* Fr2NiH3F (Fmm2, #42): HSE06 hybrid DFT energy of mixing from Fr2NiH4 and Fr2NiF4 in the I4/mmm structure -10.06 meV/atom